First-principles data

Task: estimate the HSE06 hybrid DFT result for a neutral missing Au atom in CaAu (No. 63) (24-atom host supercell, Au-rich regime) (remark: doubtful: it includes the strain energy of another functional's geometry).
Answer: ΔEf 1.4 eV